DFT-HSE06 gives Cs$_{4}$MgCdSi$_{2}$ (#12) a calculated smallest direct gap of 0.714 eV. DFT-PBEsol gives Ba$_{4}$SrTe$_{5}$ (#166) an atomic volume of 40.7 Å^3/atom.